{"formula": "4-formula-unit SrTiO3 perovskite supercell with 1 La substituted for Sr and 1 Al for Ti", "case": "minimum-energy configuration among those tried, (001) film, biaxial strain ε_∥ = +3%, SG P1, a_pc ≤ b_pc", "xc": "PBEsol on r2SCAN+rVV10 geometries", "remark": "not checked against measurements; for one orientation of the dopants", "mean Born effective charge of O along a [e]": -2.81, "mean Born effective charge of O along b [e]": -2.79, "mean Born effective charge of O along c [e]": -2.96}
{"formula": "Ti at the coincidence interface of Cu(111) with Ti(0001)", "case": "area per solute 0.66 nm², surface cell ratio 4:3, relative rotation 30°, residual Ti strain -0.6% / -0.6%", "xc": "GGA-PBEsol", "remark": "the same calculation in r2SCAN missed its lab check; an idealized interface, with no sites tried inside the Ti; the conductor would break within itself first", "Rice-Wang change in the work of separation per solute atom (negative if embrittling) (solute on the Cu fracture surface) [eV]": 0.05}
{"formula": "cubic diamond (C)", "case": "Co_C center, in the q = +1 charge state", "xc": "GGA-PBEsol", "remark": "from a small supercell, whose images affect the defect strongly", "on-site force constant of Co (in any direction) [eV/Å²]": 38.8}
{"formula": "isolated AlN(0001) slab of 6 cation planes built from the P6_3mc wurtzite phase", "case": "2×2 lateral cell of 33 Å², positive face decorated with OH⁻ and negative face with H⁺, 4 per face per cell", "xc": "r2SCAN+rVV10", "remark": "not checked against measurements; unsure, as the film's gap is nearly or fully closed in r2SCAN+rVV10; rough", "energy of a triplet state above the singlet [eV]": 1.2}
{"formula": "elementary step CH2CCHCCH* + * → CHCCHCCH* + H* on Mo(110)", "xc": "RPBE//rev-vdW-DF2", "remark": "not checked against measurements", "reaction energy (each species adsorbed separately) [eV]": -0.67}
{"formula": "wurtzite ZnO", "sg": "P63mc, No. 186", "case": "C_O center, charge -1, spin 1/2, about C1 symmetry, nucleus: Zn with 1 C at 1.95 Å and 3 O at 1.98 to 2.04 Å, 1.95 Å from the atom with the most spin", "xc": "PBEsol on HSE06 geometries", "quadrupole coupling eQVzz/h of ⁶⁷Zn [MHz]": -16.9, "net spin on the atom (in its Voronoi cell) [electrons]": 0.045}
{"formula": "CH3NH2* on Al/Co-terminated CoAl(110)", "xc": "optB88-vdW//rev-vdW-DF2", "remark": "the same calculation in rev-vdW-DF2 missed its lab check", "adsorption energy (negative if bound) [eV]": -1.10, "formation energy (against CH4(g), NH3(g) and H2(g)) [eV]": -0.07}
{"formula": "Si", "sg": "Fd-3m", "case": "interstitial Cl at the 30° Shockley partial, Burgers vector 1/6⟨112⟩, line along ⟨110⟩, glide plane (111), core structure: glide set, with its core atoms paired along the line, one defect per 15.4 Å of line", "xc": "HSE06 on r2SCAN geometries", "remark": "the same calculation in r2SCAN missed its lab check", "binding energy to the dislocation (positive if they attract, Fermi level 0.16 eV above the valence band) [eV]": 1.67, "binding energy to the dislocation (positive if they attract, Fermi level 1.11 eV above the valence band) [eV]": 3.07}
{"formula": "elementary step Mo(NH)F5* → Mo(NH)F4* + F* on β-Mo2N(001) (Mo/N termination)", "xc": "harmonic transition-state theory on r2SCAN+rVV10//rev-vdW-DF2", "remark": "the same calculation in rev-vdW-DF2 missed its lab check on barriers; may include the slab's own magnetism", "log10 of the forward rate constant in s⁻¹ (200 °C)": 7.7, "log10 of the forward rate constant in s⁻¹ (300 °C)": 8.5, "log10 of the forward rate constant in s⁻¹ (400 °C)": 8.9}
{"formula": "4H-SiC", "case": "Ta_Si center, polytype 4H, cubic (k) Si site, charge state +1, N_def = 1E20 cm^-3, direction-averaged, carrier scattering of phonons omitted", "xc": "r2SCAN + T-matrix and Boltzmann transport", "remark": "this method missed its lab check on dopants that give free carriers; the defect's scattering is probably a little low", "lattice thermal conductivity at 300 K (free paths limited by boundaries to 20 nm) [W/(m K)]": 25.2, "lattice thermal conductivity at 300 K (free paths limited by boundaries to 100 nm) [W/(m K)]": 51.6, "lattice thermal conductivity at 300 K (free paths limited by boundaries to 1000 nm) [W/(m K)]": 77.1}
{"formula": "InGaZnO4", "sg": "P2/m, No. 10", "case": "Li_Zn–F_i center, cation-ordered supercell, global-minimum configuration found per charge state", "xc": "r²SCAN", "remark": "the supercell may bias an open shell's anisotropy; not checked against measurements", "lowest principal value of the elastic dipole (positive if it expands the crystal) (charge -1, Fermi level at the valence band top) [eV]": 0.1, "middle principal value of the elastic dipole (positive if it expands the crystal) (charge -1, Fermi level at the valence band top) [eV]": 10.5, "highest principal value of the elastic dipole (positive if it expands the crystal) (charge -1, Fermi level at the valence band top) [eV]": 12.0}
{"formula": "CH3CH2CH(ads) → CH3CH2C(ads) + H(ads) on NiSi(010) (Ni/Si termination, b < a < c)", "xc": "harmonic transition-state theory on rev-vdW-DF2", "remark": "this method missed its lab check on barriers", "log10 of the forward rate constant in s⁻¹ (200 °C)": 5.3, "log10 of the forward rate constant in s⁻¹ (300 °C)": 6.7, "log10 of the forward rate constant in s⁻¹ (400 °C)": 7.6, "log10 of the backward rate constant in s⁻¹ (300 °C, per site at unit coverages)": 7.9}
{"formula": "tetragonal HfO2:Lu,Nb (P42/nmc, 12.5% Lu and 12.5% Nb relative to all cations)", "case": "zero external stress, random alloy modelled by one Hf24Lu4Nb4O64 SQS", "xc": "r2SCAN+rVV10", "remark": "this method missed its lab check", "energy relative to the polar Pca21 phase [meV per formula unit]": 26.7}
{"formula": "the gas-phase dissociation WO(OMe)2 → WO(OMe) + OCH3", "xc": "PBE0-D3(BJ)//ωB97X-D3(BJ)", "remark": "not checked against measurements", "bond dissociation energy at 0 K [eV]": 4.62}
{"formula": "oxygen vacancy near the a-HfO2/a-InGa3Zn2O8 interface", "case": "0.7 Å into the amorphous InGa3Zn2O8 from interface 2, total charge +1, reaction: H in the O vacancy → the vacancy + H on a nearby anion", "xc": "r²SCAN", "remark": "one path at one site in one model; may include a change elsewhere in the stack; not checked against measurements", "forward barrier [eV]": 1.08}
{"formula": "the gas-phase reaction VO(OiPr)3 → V(OiPr)3 + O", "xc": "ωB97M-V//PBE0-D3(BJ)", "remark": "not checked against measurements; the functionals disagree widely", "bond dissociation enthalpy at 298 K [kJ/mol]": 567.6, "Gibbs energy of reaction at 298 K and 1 bar [kJ/mol]": 509, "Gibbs energy of reaction at 500 K and 1 bar [kJ/mol]": 471, "Gibbs energy of reaction at 700 K and 1 bar [kJ/mol]": 433}
{"formula": "gas-phase dissociative ionization e⁻ + InMeEt → InMe + C2H5⁺ + 2 e⁻", "xc": "r2SCAN-D4//ωB97X-D3(BJ)", "remark": "not checked against measurements", "thermochemical threshold energy at 0 K [eV]": 9.13}
{"formula": "indium zinc oxide (amorphous, 1 In per 1 Zn)", "case": "Zn atom (bonded to 4 O at 1.90 to 2.04 Å), quenched structure 1, no defects", "xc": "r²SCAN", "remark": "such values missed their lab check; a learned potential made the glass", "quadrupole coupling C_Q of ⁶⁷Zn [MHz]": -25.2, "field-gradient asymmetry η": 0.36}
{"formula": "amorphous indium gallium zinc oxide with an atomic ratio of In:Ga:Zn = 4:2:3", "case": "Ga atom (bonded to 4 O at 1.82 to 1.87 Å), quenched structure 5, no defects", "xc": "LAK on r2SCAN geometries", "remark": "such values missed their lab check; a learned potential made the glass", "quadrupole coupling C_Q of ⁷¹Ga [MHz]": 13.1}
{"formula": "the reaction Ta(CH3)Cl* → Ta(CH3)* + Cl* on Si-terminated TaSi2(10-12)", "xc": "r2SCAN+rVV10//rev-vdW-DF2", "remark": "this method puts whole depositions too far uphill", "reaction energy (each species adsorbed separately) [eV]": 0.30}
{"formula": "In2O3 (amorphous)", "case": "O atom (bonded to 3 In; 3.68 Å from the defect) at an O vacancy (charge 0; the missing O was bonded to 3 In; nearest metals In at 1.7 Å, In at 2.1 Å, In at 2.3 Å, In at 3.3 Å and In at 4.0 Å)", "xc": "r²SCAN", "remark": "such values missed their lab check; a learned potential made the glass; the structure isn't a minimum in HSE06; it may ionize in a larger cell", "quadrupole coupling C_Q of ¹⁷O [MHz]": 4.95, "field-gradient asymmetry η": 0.05}
{"formula": "N3≡Ga• dangling bond near the Si3N4/Al0.25Ga0.75N polar-face interfaces", "case": "0.6 Å into the Al0.25Ga0.75N from interface 1, the metal face, (0001), of Al0.25Ga0.75N against Si3N4, total charge 0, reaction: Ga-H + HF → Ga-F + H2", "xc": "r2SCAN+rVV10", "remark": "one path at one site in one model; the bonds that change differ from those named; a doubtful saddle; no saddle lies above both ends; not checked against measurements", "reverse barrier [eV]": 2.51}
{"formula": "isolated neutral Be–Au atom pair", "case": "lowest-energy electronic solution found, vs. two non-interacting atoms", "xc": "scalar-relativistic MP2", "remark": "not checked against measurements", "interaction energy (1 Å apart) [eV]": 40.83, "interaction energy (1.1 Å apart) [eV]": 24.82, "interaction energy (1.2 Å apart) [eV]": 14.80, "interaction energy (1.3 Å apart) [eV]": 8.369, "interaction energy (1.4 Å apart) [eV]": 4.184, "interaction energy (1.5 Å apart) [eV]": 1.454}
{"formula": "Co in place of one Ru atom in the top plane of the Ru(0001) surface", "xc": "r2SCAN+rVV10 on rescaled rev-vdW-DF2 geometries", "remark": "the same calculation in rev-vdW-DF2 missed its lab check on pure metals", "substitution energy (Co taken from ferromagnetic solid Co, Ru returned to solid Ru) [eV]": 0.19}